Simulation summary

compound & symmetry & theory & elastic constant C44 [GPa] & Poisson's ratio (Hill average) & longitudinal speed of sound in a polycrystal [km/s] & transverse speed of sound in a polycrystal [km/s] & elastic Debye temperature [K] \\
\hline
PtCo2Ni & #123 & EAM (force field) & 91.08 & 0.366 & 4.571 & 2.102 & 310.4 \\